formula  space group  system  functional  remark  result
β-silicon nitride  -  Si vacancy, charge -3, spin 1/2, about Cs symmetry, nucleus: N with 2 Si at 1.62 Å, 3.04 Å from the atom with the most spin, mean of 2 alike  DD-PBE0 on HSE06 geometries  -  ¹⁴N isotropic hyperfine coupling constant 4.53 MHz; b(¹⁴N) in A∥ = a + 2b 1.16 MHz; quadrupolar coupling constant C_Q for nitrogen-14 0.95 MHz; N↑ − N↓ in the atom's Voronoi cell 0.021 electrons
Si2N2O  Cmc21  Ti on Si's site, charge -2, spin 1, about C1 symmetry, nucleus: N with 2 Si at 1.64 Å and 1 Ti at 2.08 Å, 2.08 Å from the atom with the most spin  hybrid DFT (HSE06)  this charge is never the stable one; the ground state is unsure  ¹⁴N isotropic hyperfine coupling constant -4.25 MHz; b(¹⁴N) in A∥ = a + 2b 0.25 MHz; quadrupolar coupling constant C_Q for nitrogen-14 1.28 MHz; asymmetry of the EFG tensor 0.48; N↑ − N↓ in the atom's Voronoi cell 0.052 electrons; s-projected spin magnetization within the atom's PAW sphere -0.003 electrons
alpha-gallium(III) nitride  -  gallium–nitrogen divacancy, charge -1, spin 1/2, about C1 symmetry, nucleus: N with 4 Ga at 1.95 to 1.96 Å, 2.98 Å from the atom with the most spin  PBEsol on HSE06 geometries  -  ¹⁴N isotropic hyperfine coupling constant 3.18 MHz; b(¹⁴N) in A∥ = a + 2b 2.17 MHz; quadrupolar coupling constant C_Q for nitrogen-14 -0.09 MHz; N↑ − N↓ in the atom's Voronoi cell 0.040 electrons
wurtzite aluminum nitride  P63mc  Al vacancy adjacent to H in an interstitial position, charge -1, spin 1/2, about Cs symmetry, nucleus: N with 3 Al at 1.87 Å, with the most spin  hybrid DFT (HSE06)  -  ¹⁴N isotropic hyperfine coupling constant 26.7 MHz; b(¹⁴N) in A∥ = a + 2b 35.6 MHz; quadrupolar coupling constant C_Q for nitrogen-14 5.21 MHz; asymmetry of the EFG tensor 0.03; N↑ − N↓ in the atom's Voronoi cell 0.767 electrons; s-projected spin magnetization within the atom's PAW sphere 0.019 electrons
alpha-quartz SiO2  P3221  B on Si's site next to N on O's site, charge +1, spin 1/2, about C1 symmetry, nucleus: N with 1 O at 1.33 Å, 1 B at 1.54 Å and 1 Si at 1.89 Å, part of the defect and with the most spin  DD-PBE0 on HSE06 geometries  -  ¹⁴N isotropic hyperfine coupling constant 44.6 MHz; b(¹⁴N) in A∥ = a + 2b 38.9 MHz; quadrupolar coupling constant C_Q for nitrogen-14 4.74 MHz; N↑ − N↓ in the atom's Voronoi cell 0.699 electrons
c-boron nitride  -  boron–nitrogen divacancy, charge +2, spin 1, about C3v symmetry, nucleus: N with 4 B at 1.56 to 1.58 Å, 2.47 Å from the atom with the most spin, mean of 6 alike  PBEsol on HSE06 geometries  -  ¹⁴N isotropic hyperfine coupling constant 2.43 MHz; b(¹⁴N) in A∥ = a + 2b 1.22 MHz; quadrupolar coupling constant C_Q for nitrogen-14 0.30 MHz; N↑ − N↓ in the atom's Voronoi cell 0.038 electrons